Compound  Symmetry  System  Functional  Result
YZnGaO4  R3m  +0.8% biaxial strain in the (10-10) plane  SevenNet-0 (machine-learned potential)  volume 12.9 Å³ per atom
ordered Zn₀.₅Hg₀.₅Te  P3m1  -  PBEsol  shear modulus (Hill average) 17.12 GPa; Young's modulus (Hill average) 45.51 GPa; elastic constant C11 66.46 GPa; elastic constant C12 34.67 GPa; elastic constant C13 28.26 GPa; elastic constant C33 85.44 GPa